DFT results

CuGaTi2O6 (R3), -3.6% biaxial strain in the (10-10) plane, other dimensions held | DFT-PBEsol | mean distance to the closest neighbouring atom 1.871 angstrom | shortest Ti–neighbor distance in the first coordination shell 1.851 angstrom | maximum first-shell Ti–neighbour separation r_max 2.060 angstrom
Y3In3Si (Imm2), fixed La3In3Si cell | DFT-PBEsol | mean distance to the closest neighbouring atom 2.943 angstrom | d_avg (Y site to first-shell neighbours) 3.370 angstrom
V2PdAuS4 (P312), uniaxial [0001] strain of +1%, laterally clamped | DFT-r2SCAN | mean distance to the closest neighbouring atom 2.333 angstrom | shortest V–neighbor distance in the first coordination shell 2.333 angstrom | maximum first-shell V–neighbour separation r_max 2.348 angstrom
LaAlSe2 (Cm), fixed LaGaSe2 cell | DFT-PBEsol | mean distance to the closest neighbouring atom 2.632 angstrom | mean Al-site bond distance (CN = 3) 2.558 angstrom
CsCl-type IrAl, uniaxial [001] strain of +1.5%, laterally clamped | DFT-r2SCAN | mean distance to the closest neighbouring atom 2.606 angstrom | shortest Ir–neighbor distance in the first coordination shell 2.606 angstrom | maximum first-shell Ir–neighbour separation r_max 2.606 angstrom
Ga2PAs (Cm), +3% equibiaxial strain in (010), other strain components zero | DFT-r2SCAN | mean distance to the closest neighbouring atom 2.430 angstrom | shortest As–neighbor distance in the first coordination shell 2.470 angstrom | maximum first-shell As–neighbour separation r_max 2.518 angstrom
body-centered cubic vanadium, +2% equibiaxial strain in (111), other strain components zero | DFT-r2SCAN | mean distance to the closest neighbouring atom 2.584 angstrom | shortest V–neighbor distance in the first coordination shell 2.584 angstrom | maximum first-shell V–neighbour separation r_max 2.630 angstrom
Ti2Cr2N3 (I4/mmm), strained +2.25% in shear between [110] and [001] | DFT-r2SCAN | mean distance to the closest neighbouring atom 1.987 angstrom | shortest Cr–neighbor distance in the first coordination shell 1.988 angstrom | maximum first-shell Cr–neighbour separation r_max 2.065 angstrom
Al5As4Sb (I-4), uniaxial [001] strain of +2.25%, laterally clamped | DFT-HSE06 | mean distance to the closest neighbouring atom 2.497 angstrom | shortest As–neighbor distance in the first coordination shell 2.478 angstrom | maximum first-shell As–neighbour separation r_max 2.493 angstrom
3R-tungsten disulfide, strained +3% in shear between [1-100] and [11-20] | HSE06+D3 | mean distance to the closest neighbouring atom 2.379 angstrom | shortest W–neighbor distance in the first coordination shell 2.379 angstrom | maximum first-shell W–neighbour separation r_max 2.403 angstrom
KBa2O6I (R-3), uniaxial [11-20] strain of +1.6%, laterally clamped | DFT-HSE06 | mean distance to the closest neighbouring atom 2.110 angstrom | shortest Ba–neighbor distance in the first coordination shell 2.703 angstrom | maximum first-shell Ba–neighbour separation r_max 3.291 angstrom
Al5P2As2Sb (R3m), fixed Ga5P2As2Sb cell | DFT-r2SCAN | mean distance to the closest neighbouring atom 2.421 angstrom | mean Al-site bond distance (CN = 4) 2.461 angstrom
LaZrN2 (R-3m), +2.25% equibiaxial strain in (0001), other strain components zero | DFT-r2SCAN | mean distance to the closest neighbouring atom 2.415 angstrom | shortest La–neighbor distance in the first coordination shell 2.643 angstrom | maximum first-shell La–neighbour separation r_max 2.643 angstrom
V4MnRu (P4/mmm), +1.5% shear strain between [100] and [001] | DFT-r2SCAN | mean distance to the closest neighbouring atom 2.522 angstrom | shortest Ru–neighbor distance in the first coordination shell 2.565 angstrom | maximum first-shell Ru–neighbour separation r_max 2.585 angstrom
BaSrCuP2 (Cmc21), +2% biaxial strain in the (001) plane, other dimensions held | DFT-r2SCAN | mean distance to the closest neighbouring atom 2.658 angstrom | shortest Sr–neighbor distance in the first coordination shell 3.118 angstrom | maximum first-shell Sr–neighbour separation r_max 3.422 angstrom
In3Ga2As5 (C2), +2.4% equibiaxial strain in (100), other strain components zero | DFT-r2SCAN | mean distance to the closest neighbouring atom 2.556 angstrom | shortest As–neighbor distance in the first coordination shell 2.505 angstrom | maximum first-shell As–neighbour separation r_max 2.693 angstrom
Y3Au2Ag3 (P-62m), uniaxial [11-20] strain of +3%, laterally clamped | DFT-r2SCAN | mean distance to the closest neighbouring atom 2.956 angstrom | shortest Y–neighbor distance in the first coordination shell 2.967 angstrom | maximum first-shell Y–neighbour separation r_max 3.435 angstrom
karrooite (magnesium dititanate) (Cmcm), strained +3.6% in shear between [010] and [100] | DFT-r2SCAN | mean distance to the closest neighbouring atom 1.889 angstrom | shortest O–neighbor distance in the first coordination shell 1.812 angstrom | maximum first-shell O–neighbour separation r_max 2.194 angstrom
CaMnRuSi2 (I-4m2), up-up-down spin configuration | DFT-PBEsol | mean distance to the closest neighbouring atom 2.512 angstrom
Ba2MnS3 (Pnma), fixed Ba2ZnS3 cell | DFT-HSE06 | mean distance to the closest neighbouring atom 2.655 angstrom | mean Mn-site bond distance (CN = 4) 2.422 angstrom
Co2Pt (Cmcm), udud magnetic order | DFT-PBEsol | mean distance to the closest neighbouring atom 2.519 angstrom
V5Te4 (I4/m), strained +1.5% in shear between [001] and [110] | DFT-PBEsol | mean distance to the closest neighbouring atom 2.622 angstrom | shortest Te–neighbor distance in the first coordination shell 2.729 angstrom | maximum first-shell Te–neighbour separation r_max 2.807 angstrom
Ga2B3N4As (Imm2), on the lattice of Al2B3N4As | r2SCAN+D3(BJ) | mean distance to the closest neighbouring atom 1.697 angstrom | d_avg (Ga site to first-shell neighbours) 1.914 angstrom
AlSCl (R3m), uniaxial [11-20] strain of +1.6%, laterally clamped | HSE06+D3 | mean distance to the closest neighbouring atom 2.152 angstrom | shortest Al–neighbor distance in the first coordination shell 2.077 angstrom | maximum first-shell Al–neighbour separation r_max 2.312 angstrom
Al2VCr2N5 (R3m), fixed Hf2VCr2N5 cell | DFT-PBEsol (remark: doubtful) | mean distance to the closest neighbouring atom 2.091 angstrom | mean Al-site bond distance (CN = 6) 2.126 angstrom
Cr2MoZn12 (I4/m), fixed Cr2MoAu12 cell | DFT-PBEsol | mean distance to the closest neighbouring atom 2.696 angstrom | mean Zn-site bond distance (CN = 12) 2.879 angstrom
Mn2CoAl (F-43m), +1.5% biaxial strain in the (110) plane, other dimensions held | DFT-r2SCAN | mean distance to the closest neighbouring atom 2.567 angstrom | shortest Al–neighbor distance in the first coordination shell 2.565 angstrom | maximum first-shell Al–neighbour separation r_max 2.601 angstrom
Ca2ZnO3 (P-3m1), fixed Ca2CdO3 cell | DFT-PBEsol | mean distance to the closest neighbouring atom 2.352 angstrom | mean Zn-site bond distance (CN = 6) 2.292 angstrom
NiIrGe2 (P2_1/c), -2.25% equibiaxial strain in (001), other strain components zero | DFT-r2SCAN | mean distance to the closest neighbouring atom 2.370 angstrom | shortest Ge–neighbor distance in the first coordination shell 2.332 angstrom | maximum first-shell Ge–neighbour separation r_max 2.932 angstrom
Lu3ZrAs4 (Cmmm), fixed Y3ZrAs4 cell | DFT-PBEsol | mean distance to the closest neighbouring atom 2.805 angstrom | mean Lu-site bond distance (CN = 6) 2.835 angstrom
monoclinic CaGe2O5, strained +1.8% in shear between [100] and [010] | DFT-HSE06 | mean distance to the closest neighbouring atom 1.835 angstrom | shortest Ca–neighbor distance in the first coordination shell 2.288 angstrom | maximum first-shell Ca–neighbour separation r_max 2.515 angstrom
Cd2Zn3S2Te3 (R3m), +2% equibiaxial strain in (0001), other strain components zero | DFT-HSE06 | mean distance to the closest neighbouring atom 2.588 angstrom | shortest Te–neighbor distance in the first coordination shell 2.658 angstrom | maximum first-shell Te–neighbour separation r_max 2.833 angstrom